{"compound": "InAs1−xSbx (x = 0.125)/AlAs1−xSbx (x = 0.625) heterojunction on a (001) GaSb substrate", "method": "HSE06 + SOC", "conduction band offset (AlAs0.375Sb0.625 relative to InAs0.875Sb0.125) [eV]": 1.11, "valence band offset (InAs0.875Sb0.125 relative to AlAs0.375Sb0.625) [eV]": 0.0771, "calculated Eg(InAs0.875Sb0.125) [eV]": 0.135, "calculated Eg(AlAs0.375Sb0.625) [eV]": 1.33}